PET-OMat-S (machine-learned potential) gives VIr3 (I4/mmm) an elastic constant C44 of 240.8 GPa, a Poisson's ratio (Hill average) of 0.249, a longitudinal speed of sound in a polycrystal of 5.582 km/s, a transverse speed of sound in a polycrystal of 3.227 km/s and an elastic Debye temperature of 441.0 K.

r²SCAN gives MgTaRu2 (Fm-3m) an elastic constant C44 of 94.21 GPa, a Poisson's ratio (Hill average) of 0.304, a longitudinal speed of sound in a polycrystal of 5.542 km/s, a transverse speed of sound in a polycrystal of 2.943 km/s and an elastic Debye temperature of 396.4 K.

MACE-MPA-0 (machine-learned potential) predicts that MoIrCo3Ni3 (P-4m2) has an elastic constant C44 of 141.7 GPa, a Poisson's ratio (Hill average) of 0.283, a longitudinal speed of sound in a polycrystal of 5.687 km/s, a transverse speed of sound in a polycrystal of 3.130 km/s and an elastic Debye temperature of 456.1 K.

MACE-MPA-0 (machine-learned potential) gives Li3WO3H3 (R3) an elastic constant C44 of 10.45 GPa, a Poisson's ratio (Hill average) of 0.322, a longitudinal speed of sound in a polycrystal of 4.445 km/s, a transverse speed of sound in a polycrystal of 2.276 km/s and an elastic Debye temperature of 345.0 K.

SevenNet-l3i5 (machine-learned potential) predicts that InAlPAs (P3m1) has an elastic constant C44 of 27.65 GPa, a Poisson's ratio (Hill average) of 0.279, a Vickers hardness (empirical estimate) of 4.870 GPa, a longitudinal speed of sound in a polycrystal of 5.067 km/s, a transverse speed of sound in a polycrystal of 2.806 km/s and an elastic Debye temperature of 317.9 K.

r²SCAN predicts that TiV2Mn (Fm-3m) (remark: doubtful: a missing or small moment may come from starting with too little spin, or none) has an elastic constant C44 of 26.08 GPa.

MACE-MPA-0 (machine-learned potential) gives LuInO3 (R3c) (in the unit cell of LuBiO3) an elastic constant C44 of 41.54 GPa, a Poisson's ratio (Hill average) of 0.232, a longitudinal speed of sound in a polycrystal of 4.299 km/s, a transverse speed of sound in a polycrystal of 2.540 km/s and an elastic Debye temperature of 336.9 K.

PET-OMat-S (machine-learned potential) predicts that HfTa3W4 (P4/mmm) has an elastic constant C44 of 49.88 GPa, a Poisson's ratio (Hill average) of 0.383, a longitudinal speed of sound in a polycrystal of 4.059 km/s, a transverse speed of sound in a polycrystal of 1.769 km/s and an elastic Debye temperature of 229.5 K.

r²SCAN predicts that Sc2TiPd (P4/mmm) (in the unit cell of Sc2ZrPd) has an elastic constant C44 of 43.22 GPa, a Poisson's ratio (Hill average) of 0.288, a longitudinal speed of sound in a polycrystal of 4.787 km/s, a transverse speed of sound in a polycrystal of 2.613 km/s and an elastic Debye temperature of 315.4 K.

GGA-PBEsol gives LiNbIrTl (F-43m) (on the lattice of LiNbIrAl) an elastic constant C44 of 125.7 GPa, a Poisson's ratio (Hill average) of 0.360, a longitudinal speed of sound in a polycrystal of 5.136 km/s, a transverse speed of sound in a polycrystal of 2.405 km/s and an elastic Debye temperature of 332.1 K.

PET-OMat-S (machine-learned potential) predicts that In3Al5As3Sb5 (R3m) has an elastic constant C44 of 22.94 GPa, a Poisson's ratio (Hill average) of 0.277, a Vickers hardness (empirical estimate) of 3.772 GPa, a longitudinal speed of sound in a polycrystal of 4.212 km/s, a transverse speed of sound in a polycrystal of 2.341 km/s and an elastic Debye temperature of 250.1 K.

CHGNet 0.3.0 (machine-learned potential) gives Sr2RuRhO6 (R-3) an elastic constant C44 of 40.06 GPa, a Poisson's ratio (Hill average) of 0.378, a longitudinal speed of sound in a polycrystal of 5.615 km/s, a transverse speed of sound in a polycrystal of 2.490 km/s and an elastic Debye temperature of 359.8 K.

MACE-MPA-0 (machine-learned potential) gives Co2AgNi (P4/mmm) an elastic constant C44 of 104.7 GPa, a Poisson's ratio (Hill average) of 0.309, a longitudinal speed of sound in a polycrystal of 5.298 km/s, a transverse speed of sound in a polycrystal of 2.785 km/s and an elastic Debye temperature of 397.6 K.

SevenNet-l3i5 (machine-learned potential) gives Hf7Ni6 (R-3m) an elastic constant C44 of 5.01 GPa and a Poisson's ratio (Hill average) of 0.421.

EAM (force field) gives Zr5MoCu2 (I4/mmm) (remark: doubtful: it relaxed to a cell whose proportions differ from the given one's by over 8%) an elastic constant C44 of 83.73 GPa, a Poisson's ratio (Hill average) of 0.370, a longitudinal speed of sound in a polycrystal of 4.851 km/s, a transverse speed of sound in a polycrystal of 2.205 km/s and an elastic Debye temperature of 279.7 K.

PET-OMat-S (machine-learned potential) gives LaMn2GeSi (I4mm) an elastic constant C44 of 81.52 GPa, a Poisson's ratio (Hill average) of 0.256, a longitudinal speed of sound in a polycrystal of 5.221 km/s, a transverse speed of sound in a polycrystal of 2.990 km/s and an elastic Debye temperature of 380.2 K.

PET-OMat-S (machine-learned potential) gives Hf3NbC2N2 (R-3m) an elastic constant C44 of 174.7 GPa, a Poisson's ratio (Hill average) of 0.251, a longitudinal speed of sound in a polycrystal of 6.204 km/s, a transverse speed of sound in a polycrystal of 3.579 km/s and an elastic Debye temperature of 519.2 K.

r²SCAN gives Ru2Co2Ni (I4mm) (remark: doubtful) an elastic constant C44 of 172.9 GPa, a Poisson's ratio (Hill average) of 0.280, a longitudinal speed of sound in a polycrystal of 5.907 km/s, a transverse speed of sound in a polycrystal of 3.266 km/s and an elastic Debye temperature of 473.7 K.

PET-OMat-S (machine-learned potential) predicts that Hg4SSe3 (P3m1) has an elastic constant C44 of 13.15 GPa, a Poisson's ratio (Hill average) of 0.345, a longitudinal speed of sound in a polycrystal of 2.897 km/s, a transverse speed of sound in a polycrystal of 1.409 km/s and an elastic Debye temperature of 151.9 K.

MACE-MPA-0 (machine-learned potential) predicts that Pb5MgSe3Te3 (P3m1) has an elastic constant C44 of 30.98 GPa, a Poisson's ratio (Hill average) of 0.302, a longitudinal speed of sound in a polycrystal of 3.033 km/s, a transverse speed of sound in a polycrystal of 1.614 km/s and an elastic Debye temperature of 170.8 K.

PET-OMat-S (machine-learned potential) predicts that Ca4LiSn2 (R-3m) has an elastic constant C44 of 21.33 GPa, a Poisson's ratio (Hill average) of 0.224, a longitudinal speed of sound in a polycrystal of 4.359 km/s, a transverse speed of sound in a polycrystal of 2.600 km/s and an elastic Debye temperature of 272.8 K.

GGA-PBEsol predicts that ScCr2AlO6 (R3) has an elastic constant C44 of 125.3 GPa, a largest spin moment on one atom of 2.520 μB, a Poisson's ratio (Hill average) of 0.294, a longitudinal speed of sound in a polycrystal of 8.895 km/s, a transverse speed of sound in a polycrystal of 4.802 km/s and an elastic Debye temperature of 746.9 K.

r²SCAN predicts that B2 TiRu (Pm-3m) has an elastic constant C44 of 93.60 GPa, a Poisson's ratio (Hill average) of 0.279, a longitudinal speed of sound in a polycrystal of 6.733 km/s, a transverse speed of sound in a polycrystal of 3.726 km/s and an elastic Debye temperature of 507.9 K.

MACE-MPA-0 (machine-learned potential) predicts that Au3TaS3Te (R3m) has an elastic constant C44 of 8.52 GPa, a Poisson's ratio (Hill average) of 0.311, a longitudinal speed of sound in a polycrystal of 2.010 km/s, a transverse speed of sound in a polycrystal of 1.053 km/s and an elastic Debye temperature of 116.6 K.